At the r2SCAN+rVV10 level, Ca/Ge co-substituted wurtzite AlN with cation-site fractions of 16.7% Ca and 16.7% Ge (no applied stress, one quasirandom Al32Ca8Ge8N48 supercell, lowest-energy route found for polarity inversion of 48 f.u., path unconstrained) (remark: not checked against measurements) shows an energy barrier for polarization reversal of 59.9 meV per formula unit. According to DFT-LDA, polar orthorhombic Hf0.5Zr0.5O2 (space group 29) with a cation-site Ce fraction of 12.5% ((111) layer under equibiaxial strain of +2%, one Hf14Zr14Ce4O64 special quasi-random cell, domain-wall-free switching through Pbcm with oxygen displaced across the cation layers) (remark: not checked against measurements) has an energy barrier for polarization reversal of 160.8 meV per formula unit, a relative energy of the reversed state (initial state = 0, dopants not redistributed) of -8.2 meV per formula unit and a P_s along c (ΔP/2) of 74.4 μC/cm². According to r2SCAN+rVV10, Ba/Nb co-substituted Pca2₁ HfO2 (Ba on 6.25% of cation sites, Nb on 12.5% of cation sites) (at zero stress, one Hf26Nb4Ba2O64 SQS realization, spatially uniform switching, roles of polar and spacer layers exchanged) (remark: not checked against measurements) has an energy barrier for polarization reversal of 54.8 meV per formula unit, a relative energy of the reversed state (initial state = 0, dopants not redistributed) of -5.2 meV per formula unit and a P_s along c (ΔP/2) of 49.7 μC/cm². At the HSE06 on r2SCAN+rVV10 geometries level, polar orthorhombic (Pca21) Hf0.25Zr0.75O2 with Y on 12.5% of the cation sites and compensating vacancies on 3.12% of the O sites (stress-free, one quasi-random Zr21Hf7Y4O62 cell, uniform polarization reversal with the polar and spacer layers swapping roles) (remark: not checked against measurements; a more distorted form of the stress-free polar phase is lower) shows an energy barrier for polarization reversal of 29.3 meV per formula unit. At the r2SCAN meta-GGA level, ZrO2, polar orthorhombic Pca21 structure, O sublattice 1.56% vacant with no charge compensation ((111) film, 0% biaxial strain, Zr32O63 supercell, uniform switching with O crossing the cation planes via Pbcm) (remark: not checked against measurements) shows an energy barrier for polarization reversal of 138.4 meV per formula unit, a relative energy of the reversed state (initial state = 0, dopants not redistributed) of 0.0 meV per formula unit and a P_s along c (ΔP/2) of 67.1 μC/cm². At the r2SCAN meta-GGA level, Ba/Nb co-substituted Pca2₁ HfO2 (Ba on 3.12% of cation sites, Nb on 6.25% of cation sites) (no applied stress, one quasirandom Hf29Nb2BaO64 supercell, lowest-energy route found for polarity inversion of 32 f.u., path unconstrained) (remark: not checked against measurements; the saddle is unconfirmed) shows an energy barrier for polarization reversal of 49.6 meV per formula unit. According to HSE06 on r2SCAN+rVV10 geometries, Hf0.5Zr0.5O2 (polar orthorhombic Pca2₁) doped with Ba on 3.12% of the cation sublattice and charge-balanced by vacancies on 1.56% of O sites ((001)-oriented film at -3% biaxial strain, single Zr16Hf15BaO63 special quasirandom structure, lowest unconstrained polarization-switching path found for 32 formula units) (remark: not checked against measurements; the path passes a structure below both polar states) has an energy barrier for polarization reversal of 27.0 meV per formula unit. According to r2SCAN meta-GGA, ZrO2 (polar orthorhombic Pca2₁) doped with Er on 6.25% of the cation sublattice and charge-balanced by vacancies on 1.56% of O sites ((111) film, -2% biaxial strain, Zr30Er2O63 SQS cell, homogeneous polarization switching with polar and spacer layers interchanged) (remark: not checked against measurements) has an energy barrier for polarization reversal of 31.1 meV per formula unit, a relative energy of the reversed state (initial state = 0, dopants not redistributed) of 18.2 meV per formula unit and a P_s along c (ΔP/2) of 50.5 μC/cm². At the r2SCAN+rVV10 level, ZrO2 (polar orthorhombic Pca2₁) doped with Nd on 6.25% of the cation sublattice and charge-balanced by vacancies on 1.56% of O sites ((111) film, 0% biaxial strain, Zr30Nd2O63 SQS cell, homogeneous polarization switching with polar and spacer layers interchanged) (remark: not checked against measurements) shows an energy barrier for polarization reversal of 34.2 meV per formula unit, a relative energy of the reversed state (initial state = 0, dopants not redistributed) of 22.2 meV per formula unit, a P_s along c (ΔP/2) of 46.4 μC/cm² and an out-of-plane spontaneous polarisation of 27.0 μC/cm². At the HSE06 on r2SCAN+rVV10 geometries level, Na/B co-substituted wurtzite ZnO with cation-site fractions of 16.7% Na and 16.7% B (no applied stress, one quasirandom Zn32Na8B8O48 supercell, lowest-energy route found for polarity inversion of 48 f.u., path unconstrained) (remark: not checked against measurements) shows an energy barrier for polarization reversal of 54.8 meV per formula unit. According to HSE06 on r2SCAN+rVV10 geometries, hexagonal wurtzite AlN having Mg on 6.25% of its cation sites and compensating vacancies on 2.08% of its N sites (zero external stress, single Al45Mg3N47 SQS cell, concerted ferroelectric switching via layered hexagonal geometry) (remark: not checked against measurements) has an energy barrier for polarization reversal of 168.0 meV per formula unit. According to DFT (PBEsol), Be/Si co-substituted wurtzite GaN with cation-site fractions of 12.5% Be and 12.5% Si (zero external stress, single Ga36Be6Si6N48 SQS cell, concerted ferroelectric switching via layered hexagonal geometry) (remark: not checked against measurements) has an energy barrier for polarization reversal of 440.7 meV per formula unit, a relative energy of the reversed state (initial state = 0, dopants not redistributed) of 1.6 meV per formula unit and a P_s along c (ΔP/2) of 139.7 μC/cm². According to r2SCAN meta-GGA, Li/Ta co-substituted wurtzite GaN with cation-site fractions of 8.33% Li and 8.33% Ta (no applied stress, one quasirandom Ga40Li4Ta4N48 supercell, lowest-energy route found for polarity inversion of 48 f.u., path unconstrained) (remark: not checked against measurements) has an energy barrier for polarization reversal of 78.4 meV per formula unit. At the r2SCAN meta-GGA level, HfO2 (polar orthorhombic Pca2₁) doped with Y on 12.5% of the cation sublattice and charge-balanced by vacancies on 3.12% of O sites ((111)-oriented film at 0% biaxial strain, single Hf28Y4O62 special quasirandom structure, lowest unconstrained polarization-switching path found for 32 formula units) (remark: not checked against measurements) shows an energy barrier for polarization reversal of 37.2 meV per formula unit. According to r2SCAN+rVV10, polar orthorhombic ZrO2 (space group 29) with a cation-site Ti fraction of 12.5% ((001)-oriented film at -2% biaxial strain, single Zr28Ti4O64 special quasirandom structure, lowest unconstrained polarization-switching path found for 32 formula units) (remark: not checked against measurements; the path passes a structure below both polar states) has an energy barrier for polarization reversal of 20.7 meV per formula unit. At the DFT-LDA level, polar orthorhombic (Pca21) Hf0.75Zr0.25O2 with Ge on 3.12% of the cation sites (stress-free, one quasi-random Hf23Zr8GeO64 cell, uniform polarization reversal through the tetragonal structure) (remark: not checked against measurements) shows an energy barrier for polarization reversal of 44.2 meV per formula unit, a relative energy of the reversed state (initial state = 0, dopants not redistributed) of -1.1 meV per formula unit and a P_s along c (ΔP/2) of 53.1 μC/cm². At the r2SCAN meta-GGA level, ZrO2 (polar orthorhombic Pca2₁) doped with Mg on 6.25% of the cation sublattice and charge-balanced by vacancies on 3.12% of O sites ((001) layer under equibiaxial strain of +2%, one Zr30Mg2O62 special quasi-random cell, domain-wall-free switching through Pbcm with oxygen displaced across the cation layers) (remark: not checked against measurements; includes an atom's hop to another site) shows an energy barrier for polarization reversal of 172.0 meV per formula unit, a relative energy of the reversed state (initial state = 0, dopants not redistributed) of 21.5 meV per formula unit and a P_s along c (ΔP/2) of 75.9 μC/cm². According to HSE06 on r2SCAN+rVV10 geometries, polar orthorhombic (Pca21) ZrO2 with Ca on 3.12% of the cation sites and W on 3.12% of the cation sites (stress-free, one quasi-random Zr30CaWO64 cell, lowest unconstrained path found for polarization reversal in 32 formula units) (remark: not checked against measurements) has an energy barrier for polarization reversal of 14.7 meV per formula unit. According to DFT-LDA, HfO2 (polar orthorhombic Pca2₁) doped with Sr on 6.25% of the cation sublattice and charge-balanced by vacancies on 3.12% of O sites ((111) layer under equibiaxial strain of +2%, one Hf30Sr2O62 special quasi-random cell, domain-wall-free switching through Pbcm with oxygen displaced across the cation layers) (remark: not checked against measurements; the polar phase is strongly distorted) has an energy barrier for polarization reversal of 153.5 meV per formula unit, a relative energy of the reversed state (initial state = 0, dopants not redistributed) of 5.6 meV per formula unit and a P_s along c (ΔP/2) of 71.7 μC/cm². At the HSE06 on r2SCAN+rVV10 geometries level, polar orthorhombic (Pca21) ZrO2 with Al on 6.25% of the cation sites and W on 3.12% of the cation sites (stress-free, one quasi-random Zr29Al2WO64 cell, uniform polarization reversal with the polar and spacer layers swapping roles) (remark: not checked against measurements) shows an energy barrier for polarization reversal of 17.4 meV per formula unit. At the r2SCAN meta-GGA level, ZrO2 (polar orthorhombic Pca2₁) doped with La on 6.25% of the cation sublattice and charge-balanced by vacancies on 1.56% of O sites ((111)-oriented film at +2% biaxial strain, single Zr30La2O63 special quasirandom structure, lowest unconstrained polarization-switching path found for 32 formula units) (remark: not checked against measurements) shows an energy barrier for polarization reversal of 34.9 meV per formula unit. According to HSE06 on r2SCAN+rVV10 geometries, Hf0.5Zr0.5O2 (polar orthorhombic Pca2₁) doped with Sr on 3.12% of the cation sublattice and charge-balanced by vacancies on 1.56% of O sites ((001) layer under equibiaxial strain of +1%, one Zr16Hf15SrO63 special quasi-random cell, domain-wall-free switching through Pbcm with oxygen displaced across the cation layers) (remark: not checked against measurements) has an energy barrier for polarization reversal of 181.1 meV per formula unit.